Simulation summary

PET-OMAD-S (machine-learned potential) gives AlIn2Sb3 (space group Imm2) a ΔH_mix relative to InSb (Cmcm) and AlSb (Cmcm) of 20.82 meV atom⁻¹.

LDA predicts that orthorhombic AlInSb2 (space group Amm2, #38) (remark: doubtful: it includes the strain energy of another functional's geometry) has a ΔH_mix relative to InSb (Cmcm) and AlSb (Cmcm) of 32.69 meV atom⁻¹.